| compound | space group | system | theory | density of states within about 0.2 eV of the Fermi level [states/eV per atom] |
|---|---|---|---|---|
| RuIr3(111) | Pm-3m | 11.0 Å thick film | GGA-PBEsol | 1.279 |
| ScZrRu2(110) | Fm-3m | 9.0 Å thick film | GGA-PBEsol | 0.909 |